| Compound | Symmetry | Case | Method | Remark | Result |
|---|---|---|---|---|---|
| Cd2SiO4 | Fddd | (111) surface | HSE06, as a correction to r2SCAN+rVV10 | - | HSE06 depth of the valence band maximum below the vacuum level 6.23 eV; electron affinity (EA) from the HSE06 hybrid functional 2.98 eV |
| TiMnGe2 | Pbam | - | r²SCAN | - | bulk elastic modulus 114 GPa |
| magnesium beryllium tin phosphide (MgBeSn2P4) | No. 82 | silver replacing magnesium (Ag_Mg) | the study of a defect (r2SCAN, against HSE06's band edges) | - | defect formation energy for a midgap Fermi level, minimized over the allowed atomic chemical potentials 0.70 eV; defect formation energy at mid-gap on the lowest-energy site under the most favorable growth conditions 0.70 eV |
| Mg-Ni compound Mg4Ni | No. 87 | - | r²SCAN | - | bulk elastic modulus 51 GPa |
| sodium niobium oxide (NaNb3O6) | No. 71 | - | HSE | - | atomic volume 11.8 Å³ per atom |
| ordered Hf2.5Zr0.5C2 | No. 12 | helium interstitial (He_i) | r²SCAN | - | binding energy of a single interstitial He atom -2.43 eV; volume change on inserting one He atom 5.1 Å^3; change in total magnetic moment of the cell on adding one He atom 0.00 Bohr magnetons |
| calcium indium oxide (Ca2In2O5) | No. 62 | - | QSGW | - | theoretical energy band gap 4.55 eV |
| Fe8Ga7BTe8O48 | No. 143 | - | HSE | the magnetic order is undecided | maximum local magnetic moment 4.13 Bohr magnetons; saturation magnetic polarisation Js 0.00 T; magnetic energy difference ΔE = E_other − EFM (lowest-energy other order) -16 meV per magnetic atom |
| Bi2GeTe4 | No. 166 | (0001) surface plane | r2SCAN+rVV10 | - | χ (semilocal DFT) 4.23 eV; semilocal IP 4.76 eV |
| manganese aluminum silicide (Mn3Al9Si) | No. 194 | - | r²SCAN | - | G-modulus 82 GPa; Young's modulus 200 GPa |
| Gd3ONSe2 | C2/m | - | r²SCAN | - | D_calc 7.30 g/cc; E_hull (compound itself excluded from the hull) 1 meV per atom; E_coh 6.04 eV/atom |
| lead magnesium fluoride (PbMgF4) | No. 36 | - | r2SCAN+rVV10 | - | G-modulus 29 GPa; Young's modulus 78 GPa |